r2SCAN-D4//ωB97X-D3(BJ) predicts that the gas-phase dissociative electron attachment e⁻ + Et2S → CH3CH2S + C2H5⁻ (parent molecule: diethyl sulfide) (remark: not checked against measurements) has a thermochemical onset at 0 K of 3.21 eV. PBE0-D3(BJ)//ωB97X-D3(BJ) predicts that the gas-phase ion-pair formation e⁻ + Ta(NtBu)Cl → Ta(NtBu)⁺ + Cl⁻ + e⁻ (remark: not checked against measurements; a ground state's spin is unsure) has a thermochemical onset at 0 K of 7.84 eV. PBE0-D3(BJ)//ωB97X-D3(BJ) predicts that the electron-impact fragmentation of RuCl2(CO)4 gas into the cation RuCl(CO)4⁺ and the atomic anion Cl⁻ (remark: not checked against measurements) has a thermochemical onset at 0 K of 7.17 eV. ωB97M-V//ωB97X-D3(BJ) predicts that the gas-phase ion-pair formation e⁻ + Ti(NMe2)2(OH) → Ti(NMe2)2⁺ + OH⁻ + e⁻ (remark: not checked against measurements) has a thermochemical onset at 0 K of 9.28 eV. ωB97M-V//ωB97X-D3(BJ) predicts that the gas-phase dissociative ionization e⁻ + GeMe3(OiPr) → GeMe3⁺ + OiPr + 2 e⁻ (remark: not checked against measurements) has a thermochemical onset at 0 K of 10.29 eV. PBE0-D3(BJ)//ωB97X-D3(BJ) predicts that the gas-phase DI process e⁻ + TaF3(OH) → 2e⁻ + TaF3⁺ + OH (remark: not checked against measurements) has a thermochemical onset at 0 K of 12.85 eV. ωB97M-V//ωB97X-D3(BJ) gives the gas-phase dissociative ionization e⁻ + BCl2(OPh) → BCl2 + OPh⁺ + 2 e⁻ (remark: not checked against measurements) a thermochemical onset at 0 K of 13.56 eV. ωB97M-V//ωB97X-D3(BJ) gives the electron-impact fragmentation of SiI4 gas into the cation SiI3⁺ and the atomic anion I⁻ (remark: not checked against measurements) a thermochemical onset at 0 K of 7.07 eV. CCSD(T)//ωB97X-D3(BJ) predicts that the gas-phase DEA reaction InCl(NH2) + e⁻ → In(NH2) + Cl⁻ (remark: not checked against measurements) has a thermochemical onset at 0 K of -1.34 eV. B2GP-PLYP-D3(BJ)//ωB97X-D3(BJ) predicts that the gas-phase dissociative ionization e⁻ + SiCl2(NCMe) → SiCl2 + MeCN⁺ + 2 e⁻ (NCMe: acetonitrile) (remark: not checked against measurements) has a thermochemical onset at 0 K of 12.52 eV. CCSD(T)//ωB97X-D3(BJ) gives the gas-phase electron-impact dissociative ionization Mo(PF3) + e⁻ → PF3⁺ + Mo + 2e⁻ (remark: not checked against measurements; a ground state's spin is unsure) a thermochemical onset at 0 K of 11.41 eV. B2GP-PLYP-D3(BJ)//ωB97X-D3(BJ) gives the gas-phase ion-pair formation e⁻ + ZrEtCl → ZrEt⁺ (rearranged) + Cl⁻ + e⁻ (remark: not checked against measurements; a ground state's spin is unsure) a thermochemical onset at 0 K of 7.59 eV. B2GP-PLYP-D3(BJ)//ωB97X-D3(BJ) predicts that the EI fragmentation PCl2(NCO) + e⁻ → [NCO]⁺ + PCl2 + 2e⁻ (gas phase) (remark: not checked against measurements) has a thermochemical onset at 0 K of 15.35 eV. B2GP-PLYP-D3(BJ)//ωB97X-D3(BJ) predicts that the gas-phase dissociative ionization e⁻ + SiOF(OH) → SiO(OH) + F⁺ + 2 e⁻ (remark: not checked against measurements) has a thermochemical onset at 0 K of 23.63 eV. r2SCAN-D4//ωB97X-D3(BJ) gives the EI fragmentation TiF(OH)2 + e⁻ → [OH]⁺ + TiF(OH) + 2e⁻ (gas phase) (remark: not checked against measurements) a thermochemical onset at 0 K of 18.15 eV. PBE0-D3(BJ)//ωB97X-D3(BJ) gives the gas-phase electron-impact dissociative ionization IrO2Cl2 + e⁻ → Cl⁺ + IrO2Cl + 2e⁻ (remark: not checked against measurements) a thermochemical onset at 0 K of 14.48 eV. CCSD(T)//ωB97X-D3(BJ) gives Br atom elimination from PFBr2 upon gas-phase electron capture to leave the PFBr⁻ anion (remark: not checked against measurements) a thermochemical onset at 0 K of 1.35 eV. CCSD(T)//ωB97X-D3(BJ) predicts that the gas-phase dissociative ionization e⁻ + SnMe(OH)2 → SnMe(OH) + OH⁺ + 2 e⁻ (remark: not checked against measurements) has a thermochemical onset at 0 K of 15.34 eV. r2SCAN-D4//ωB97X-D3(BJ) gives e + MoI3 → I + MoI2+ + 2e (dissociative ionization, gas phase) (remark: not checked against measurements; includes a large, rough spin-orbit shift) a thermochemical onset at 0 K of 10.66 eV. B2GP-PLYP-D3(BJ)//ωB97X-D3(BJ) gives e + IrCl2Br → Cl + IrClBr+ + 2e (dissociative ionization, gas phase) (remark: not checked against measurements; a ground state's spin is unsure) a thermochemical onset at 0 K of 12.27 eV. r2SCAN-D4//ωB97X-D3(BJ) predicts that the fragmentation of gaseous SbO(OH) into SbO and OH⁻ upon electron capture (remark: not checked against measurements) has a thermochemical onset at 0 K of 2.02 eV. ωB97M-V//ωB97X-D3(BJ) predicts that the gas-phase dissociative electron attachment e⁻ + SnEt3 → SnEt2 + C2H5⁻ (remark: not checked against measurements) has a thermochemical onset at 0 K of 1.77 eV. r2SCAN-D4//ωB97X-D3(BJ) predicts that the gas-phase DEA reaction AuCl(PH3) + e⁻ → Au(PH3) + Cl⁻ (remark: not checked against measurements) has a thermochemical onset at 0 K of 0.90 eV. B2GP-PLYP-D3(BJ)//ωB97X-D3(BJ) gives the gas-phase dissociative ionization e⁻ + Ge(vinyl)2 → Ge(vinyl)⁺ + C2H3 + 2 e⁻ (remark: not checked against measurements) a thermochemical onset at 0 K of 10.07 eV. PBE0-D3(BJ)//ωB97X-D3(BJ) gives the fragmentation of gaseous AlCl(NCO) into AlCl and NCO⁻ upon electron capture (remark: not checked against measurements) a thermochemical onset at 0 K of -0.16 eV. PBE0-D3(BJ)//ωB97X-D3(BJ) predicts that the gas-phase dissociative electron attachment e⁻ + Mo(CO)4(CNMe) → Mo(CO)4 + CNMe⁻ (as loosely held pieces) (CNMe: methyl isocyanide) (remark: not checked against measurements) has a thermochemical onset at 0 K of 2.20 eV. B2GP-PLYP-D3(BJ)//ωB97X-D3(BJ) gives dissociative electron attachment to gas-phase GaBr yielding Br⁻ and Ga (remark: not checked against measurements) a thermochemical onset at 0 K of 0.95 eV. CCSD(T)//ωB97X-D3(BJ) gives the gas-phase dissociative ionization e⁻ + SiH3(OPh) → SiH2(OPh)⁺ + H + 2 e⁻ (remark: not checked against measurements) a thermochemical onset at 0 K of 10.97 eV. ωB97M-V//ωB97X-D3(BJ) gives the gas-phase electron-impact dissociative ionization HCN + e⁻ → N⁺ + CH + 2e⁻ (parent molecule: hydrogen cyanide) a thermochemical onset at 0 K of 24.18 eV. PBE0-D3(BJ)//ωB97X-D3(BJ) predicts that the gas-phase dissociative ionization e⁻ + GeCl(NMe2)2 → Ge(NMe2)2⁺ + Cl + 2 e⁻ (remark: not checked against measurements) has a thermochemical onset at 0 K of 9.55 eV. ωB97M-V//ωB97X-D3(BJ) gives the ion-pair process e⁻ + W(CO)3 → [W(CO)2]⁻ + [CO]⁺ + e⁻ (gas phase) (remark: not checked against measurements; spin-contaminated) a thermochemical onset at 0 K of 15.25 eV. r2SCAN-D4//ωB97X-D3(BJ) predicts that the gas-phase dissociative ionization e⁻ + n-C4H10 → nPr⁺ (rearranged) + CH3 + 2 e⁻ (parent molecule: butane) has a thermochemical onset at 0 K of 10.63 eV.